an O vacancy with 2 La in place of 2 Hf beside it near the interface of orthorhombic HfO2(100) on amorphous SiO2 (at a depth of 0.3 Å in orthorhombic HfO2, measured from interface 1) was studied in HISS (remark: one site in one model; a metastable level in HSE06; the same calculation in HSE06 missed its lab check), where its transition level above valence band of orthorhombic HfO2 (+1/0) equals 1.76 eV, its transition level above valence band of orthorhombic HfO2 (0/-1) equals 5.66 eV and its transition level above valence band of orthorhombic HfO2 (-1/-2) equals 5.54 eV.